Calculated properties

## Cd2HgTe3(100) slab (Cmc21), 13.8 Å thick film
HSE12s results
computed direct gap Eg,dir: 1.723 eV

## AuAl(001) slab (P4/nmm), 5.3 Å thick film
r2SCAN results
remark: doubtful
density of states N(E) averaged over approximately EF ± 0.2 eV: 0.272 states/eV per atom

## MgZn5S5Te (P3m1), neutral Zn interstitial, supercell size: 48 atoms, reference: pure elements
mBEEF results
remark: doubtful: it includes the strain energy of another functional's geometry
defect formation energy: 2.21 eV

## CaOBr (C2/m), 2D slab, 1L
rVV10 results
remark: doubtful
electron effective mass: 0.89 m₀

## WAl5 (P6322), Re substituting for W, 12.5% Re
r²SCAN+SOC results
density of states N(E) averaged over approximately EF ± 0.4 eV: 0.195 states/eV per atom

## Bi4SnSiO10 (Cm)
SOGGA results
remark: doubtful
electron effective mass: 0.57 m₀

## RuIr3(11-20) slab (R-3m), 4.0 Å thick film
PBEsol results
γ_surf: 3.30 J/m^2

## MgPd8(100) slab (I4/mmm), 8.2 Å thick film
SCAN+rVV10 results
work function Φ: 4.72 eV

## RbAuSeS2(010) slab (C2/c), 12.4 Å thick film
sX-LDA results
ionization energy: 5.03 eV

## AlBN2(100) slab (P-4m2), 12.6 Å thick film
PBEsol results
γ_surf: 1.98 J/m^2

## Sc3InAl2N6 (P2/m), neutral N monovacancy (next to 4 Al and 2 Sc), 24-atom host supercell
r2SCAN results
average outward relaxation of the first-neighbor shell around the defect: 0.038 Å
displacement d_max of the most displaced host atom: 0.103 Å

## RhCo2NiAl4 (R-3m)
r2SCAN results
net spin moment: 0.23 μ_B/atom